Computed values

We ran DFT-HSE06 on K2Tl2SnBr6 in C2/m and found that its theoretical min. direct gap is 3.22 eV, its theoretical Eg (with SOC) is 2.91 eV and its theoretical lowest direct energy gap with spin–orbit effects is 2.99 eV.
We ran DFT-r2SCAN on UNiAs2 in P4/nmm and found that its U 6d electron count per atom (filled states) is 2.8, its U 5f electron count per atom (filled states) is 3.0, its uranium 5f band centre (filled states only, Fermi level at zero) is -0.73 eV, its Ni 3d electron count per atom (filled states) is 8.9, its nickel 3d band centre (filled states only, Fermi level at zero) is -1.91 eV and its As 4s electron count per atom (filled states) is 1.5.
When Sr6La3Cu3Ti3O20 in Cm is calculated with DFT-r2SCAN, the average atomic basin volume of strontium from Bader analysis is 16.0 Å3, the average atomic basin volume of lanthanum from Bader analysis is 18.0 Å3, the average atomic basin volume of copper from Bader analysis is 9.3 Å3, the average atomic basin volume of titanium from Bader analysis is 6.6 Å3 and the average atomic basin volume of oxygen from Bader analysis is 12.9 Å3.
When HfNb3(PO4)6 in R3 is calculated with DFT-r2SCAN, the Hf 5d electron count per atom (filled states) is 1.6, the occupied Hf 5d band centre relative to the VBM is -7.26 eV, the Nb 4d electron count per atom (filled states) is 2.4, the occupied Nb 4d band centre relative to the VBM is -7.15 eV, the P 3p electron count per atom (filled states) is 1.0 and the occupied P 3p band centre relative to the VBM is -8.62 eV.